First-principles data

[hybrid DFT (HSE06)] an N vacancy with added O near the interface of Al2O3 on GaN(0001), 1.5 Å into the GaN from interface 1, the Ga face, (0001), of GaN against Al2O3 (remark: one site in one model; one charge is only metastable; its depth differs with its charge; this method missed its lab check): E(+1/-1) − EV, with EV of GaN = 3.27 eV
[HISS] F-decorated N vacancy near the interface of Al0.25Ga0.75N grown pseudomorphically on GaN(0001), 1.0 Å into the Al0.25Ga0.75N from interface 1, the Ga face, (0001), of GaN against Al0.25Ga0.75N (remark: one site in one model; a metastable level in HSE06; the same calculation in HSE06 missed its lab check): E(+2/+1) − EV, with EV of GaN = 3.44 eV, E(+1/0) − EV, with EV of GaN = 3.01 eV
[hybrid DFT (HSE06)] V_N–F pair near the SiO2/GaN(1-100) heterointerface, z = 0.5 Å into GaN, with z = 0 at interface 1 (remark: one site in one model; this method missed its lab check): E(+2/0) − EV, with EV of GaN = 1.74 eV
[DFT (r2SCAN)] a Si dangling bond (backed by three N) with As in place of the Si near the interface of Si3N4 on the polar faces of GaN, 1.0 Å into the amorphous Si3N4 from interface 2, the N face, (000-1), of GaN against Si3N4 (remark: one site in one model; one charge is only metastable; the same calculation in HSE06 missed its lab check): E(0/-1) − EV, with EV of GaN = 2.69 eV
[hybrid DFT (HSE06)] V_N–2H complex near the Al2SiO5/GaN(0001) interface, Al2SiO5/GaN interface 1, gallium-polar (0001) orientation of the GaN, 1.5 Å into the GaN (remark: one site in one model; a metastable level; the defect moves or rebonds away from this site; includes a wider rearrangement of the stack; this method missed its lab check): E(+3/+2) − EV, with EV of GaN = 2.57 eV
[TASK] Al vacancy near the interface of pseudomorphic Al0.5Ga0.5N on GaN(0001), interface 1 (Ga-polar (0001) GaN vs Al0.5Ga0.5N), 4.1 Å into Al0.5Ga0.5N, 4 N nearest neighbours (remark: one site in one model; one charge is only metastable; the defect moves or rebonds away from this site; a broken-symmetry spin state; the same calculation in HSE06 missed its lab check): E(+2/+1) − EV, with EV of GaN = -0.18 eV
[TASK] Ga vacancy near the interface of a HfO2 layer on a GaN(0001) substrate, in GaN, 6.1 Å from interface 1 (GaN (0001), Ga face, against HfO2), 4 N neighbours (remark: one site in one model; one charge is only metastable; the defect moves or rebonds away from this site; the same calculation in HSE06 missed its lab check): E(+4/+3) − EV, with EV of GaN = -0.27 eV